First-principles data

According to r2SCAN+D4, an upper bound, Bi<sub>2</sub>Ge<sub>4</sub>Se<sub>7</sub> (space group Cm) has a depth of the polar well of 9.2 meV per atom and a barrier to reversing the polarisation of 16.5 meV per atom.
According to r2SCAN+U, an upper bound, MnTiO3 (space group R3c) has a depth of the polar well of 40.1 meV per atom and a barrier to reversing the polarisation of 40.1 meV per atom.